compound  symmetry  case  theory  average Fermi velocity [×10⁵ m/s]
LaRu₃Si₂  P6/mmm  r2SCAN structure  r2SCAN+SOC  4.15
K3Au5Pb  Imma  r2SCAN structure, axes a < c < b  DFT-HSE06  6.93
LaZnSn  P6₃/mmc  r2SCAN structure  DFT-r2SCAN  4.21
purple gold (AuAl₂)  -  r2SCAN structure  DFT-r2SCAN  12.4
B2 ScIr  Pm-3m  r2SCAN structure  DFT-r2SCAN  7.68
Y₃ReB₇  Cmcm  r2SCAN structure, axes a < c < b  LAK  2.49
D03 LaMg₃  -  r2SCAN structure  DFT-r2SCAN  6.12
full-Heusler LiRhGa₂  -  r2SCAN structure  DFT-r2SCAN  9.59